First-principles data

## aminated m-HfO2(001) slab carrying bridge-bonded NH2 (3.8 nm⁻²) and bridge-bonded OH (3.8 nm⁻²), reaction MoO2Cl2 → MoO2Cl(H)* + Cl* (addition of the surface's O-H to its oxo ligand, with what it took from the surface in brackets, in which further bonds part too), A = 1.06 nm² per cell
r2SCAN+rVV10 results
remark: not checked against measurements; other bonds change too; the slab has a lower form
reaction energy (from the separated reactants to the adsorbed products): -1.78 eV